DFT results

tetragonal Cu$_2$V$_3$ (I4/mmm) by HSE12s → average volume per atom 12.5 Å3/atom
monoclinic WMo$_2$Ta$_3$B$_6$ (C2) by PET-OMat-S (machine-learned potential) → average volume per atom 10.9 Å3/atom
monoclinic ordered HgS$_{0.4}$Se$_{0.2}$Te$_{0.4}$ (C2/m) by PET-OMat-S (machine-learned potential) → average volume per atom 25.7 Å3/atom
monoclinic MoZr$_2$ (C2/m) by PET-OMat-S (machine-learned potential) → average volume per atom 20.4 Å3/atom
rhombohedral Al$_3$CoTa$_2$ (R$\bar{3}$m), under an applied pressure of 10 GPa by r2SCAN meta-GGA → average volume per atom 13.8 Å3/atom
orthorhombic PdNb (Pmma) by HSE06 hybrid DFT → average volume per atom 16.0 Å3/atom
tetragonal Sc$_4$In$_2$YLaTe$_4$ (I4mm) by DFT-LDA → average volume per atom 25.5 Å3/atom
tetragonal Ga$_2$Te$_5$ (I4/m) by r2SCAN meta-GGA → average volume per atom 32.8 Å3/atom